Calculated properties

Formula & Symmetry & Theory & Compression modulus [GPa] \\
\hline
SrCuPF & P4/mmm & r²SCAN+rVV10 & 80 \\